* ordered Cd₀.₈Hg₀.₂Te₀.₄Se₀.₆ (#8): Stillinger-Weber (force field) volume 30.2 Å³/atom
* Al₄CuPt (001) surface (#12), 7.0 Å thick: r²SCAN surface energy σ 1.87 J/m2